We ran r2SCAN meta-GGA on the Ti-Nb-Ni compound Ti2NbNi2 (No. 127) and found that its local magnetic moment on Ti is 0.05 Bohr magnetons, its local magnetic moment on Nb is 0.31 Bohr magnetons and its local magnetic moment on Ni is 0.13 Bohr magnetons.
We ran r2SCAN meta-GGA on the U-Ru-Zn compound URu2Zn20 (No. 227) and found that its local magnetic moment on U is 2.31 Bohr magnetons and its local magnetic moment on Ru is -0.12 Bohr magnetons.
We ran r2SCAN meta-GGA on the Y-Fe-Co compound Y2Fe3Co (No. 166) and found that its local magnetic moment on Y is -0.51 Bohr magnetons, its local magnetic moment on Fe is 2.68 Bohr magnetons and its local magnetic moment on Co is 1.63 Bohr magnetons.
We ran r2SCAN meta-GGA on magnesium plutonium zirconium nitride (Mg3PuZr2N6) (No. 12) and found that its local magnetic moment on Pu is 3.57 Bohr magnetons.